compound	case	method	remark	(2+/0) charge transition level below the CBM [eV]	(2+/0) charge transition level above the VBM [eV]
hole-induced peroxide defect (self-trapped holes, net charge +2) in underdense amorphous InGaZnO4 (4.75 g/cm³)	located within a few Å of an O atom contributing to the VBM, whose bonds were originally 1.91 and 1.98 Å to Zn and 2.06 Å to In	HSE06	a learned potential made the glass; not checked against measurements, and a related check on crystals missed; one site in one model	1.99	0.73